DFT results

LC-ωPBE-D3(BJ)/SMD//B3LYP-D4 with no outer waters and a literature proton hydration energy predicts that the uptake of H⁺ and Cl⁻ ions by the [TaOCl(OH)3(H2O)]⁻ anion in aqueous medium to form [TaCl2(OH)4]⁻ plus H2O (remark: not checked against measurements, and ωB97M-V/SMD's mean absolute error on binding constants is 8.1 log units) has a log10(Keq) at T = 25 °C of 10.3. HSE06 on r2SCAN geometries gives the IDB* inversion domain boundary on (11-20) in carborundum in No. 186 (periodic images 29 Å apart) (remark: not checked against measurements; a shift away from the gap comes only from the repetition) a calculated band gap reduction of -0.020 eV, a ΔEv relative to the perfect crystal of 0.016 eV and a CBM shift relative to the perfect crystal of 0.036 eV.